DFT results

ωB97M-V/SMD//B3LYP-D4 with no outer waters run on aqueous-phase [In(C6H12NO4)(H2O)3]2+, capped octahedral, singlet, ligand bound by 2 alcohol OH, 1 amine N and 1 carboxyl O, protonated at coordinated alcohol O ×2; ligand, in any protonation state: bicinate finished: q_IAO(In) = 1.55 e, intrinsic atomic orbital charge on the bicinate ligand = -0.08 e, average intrinsic atomic orbital (IAO) charge per coordinated water molecule = 0.18 e, highest IAO charge on any H atom = 0.440 e
transition-state theory on PBE0-D3(BJ) run on gas-phase reaction WHCl3 → WCl2 + HCl (remark: not checked against measurements; the products need a change of spin) finished: log10 k_uni (s⁻¹) in the high-pressure limit at 200 °C = -19.7, log10 k_uni (s⁻¹) in the high-pressure limit at 300 °C = -13.8, log10 k_uni (s⁻¹) in the high-pressure limit at 400 °C = -9.6
DLPNO-CCSD(T)/CBS//B3LYP-D4 plus ωB97M-V/SMD solvation run on HF + Si(OH)(OSiH3)(NHSiH3)2 → SiH3(OH) + SiF(OH)(NHSiH3)2 (in water), undissociated molecules at 1 mol/L in pure water, no explicit solvent (remark: checked against only a few measurements; the continuum hydrates HF too weakly) finished: reaction free energy at 25 °C = -28.8 kJ mol⁻¹
r2SCAN+rVV10 run on a-Si3N4 with 4.3 NH2/nm² and 4.3 NH/nm², reaction N-H* + MoO2Cl2 → N-MoO2Cl* + HCl at a full inhibitor layer of 1,2-ethanedithiol (bound by ethanedithiol + NH2* → C2H5S2* + NH3; 3.4 per nm²), 1.16 nm² cell (remark: not checked against measurements; its edge-sharing tetrahedra may be unusually reactive; one patch of a glass that a learned potential made; the reference layer relaxed to a lower form; the slab has a lower form) finished: transition-state energy relative to the separated reactants = 0.67 eV, activation energy from the adsorbed state = 1.37 eV, reaction energy before product desorption, relative to the separated reactants = 0.33 eV, ΔE_rxn (separated reactants → separated products) = 0.42 eV
PBEsol on HSE06 geometries run on zinc-blende SiGe in F-43m, B on Ge's site next to a vacancy of Si, an ordered alloy, charge 0, spin 1/2, about Cs symmetry, nucleus: Si with 4 Ge at 2.40 to 2.41 Å, 6.08 Å from the atom with the most spin, mean of 2 alike finished: ∫(ρ↑ − ρ↓) dV over the atom's Voronoi cell = 0.019 electrons
r2SCAN-D4/SMD//B3LYP-D4 run on breaking of the silicon-silicon bond in SiH2(OH)-SiH(SiH3)2 (a molecular model of silicon) by liquid water, 3 further explicit waters, in pure water, an alternative to the lowest path found, associative path (remark: this method missed its lab check) finished: effective activation Gibbs energy at 25 °C (maximum rise above the lowest preceding minimum, reactants included) = 78.2 kJ mol⁻¹
rev-vdW-DF2 run on solid C8H18Si2 (SMILES C[Si](C)(C)C#C[Si](C)(C)C), molecular crystal, space group P21/c, 2 formula units per primitive cell finished: mass per unit volume = 0.993 g/cm³, length of the unique-axis lattice vector = 10.316 Å, lowest optical phonon frequency at Γ = 44 cm⁻¹
HSE06-D3(BJ)//r2SCAN+rVV10 run on amorphous SiO2 with 4.1×10¹⁴ OH/cm², bis(ethylcyclopentadienyl)ruthenium adsorbed on a full inhibitor layer of bis(dimethylamino)dimethylsilane (bound by SiMe2(NMe2)2 + H* → SiC4H12N* + C2H7N; 2.1 per nm²), 1.45 nm² cell (remark: not checked against measurements; one patch of a glass that a learned potential made; the slab has a lower form) finished: adsorption energy for molecular (undissociated) adsorption, negative if favourable = -0.86 eV